Compound, Symmetry, Method, Debye temperature (elastic) [K]
In₃AlNP₃, No. 38, GFN1-xTB (tight binding), 263.9